Computed values

r²SCAN+rVV10 gives TaNbRh6Co6Al2 [Imm2] a computed energy band gap of 0.00 eV.

GW (G₀W₀@PBEsol) predicts that a (110) thin film of MgF2 (roughly 10 angstroms thick) (remark: doubtful) has a computed energy band gap of 10.80 eV.

PBEsol predicts that the (001) RuAs3 surface [#2] (slab thickness = 11.6 Å) has a computed energy band gap of 0.00 eV.

HSEsol gives CrRu2 [#12] a computed energy band gap of 0.00 eV.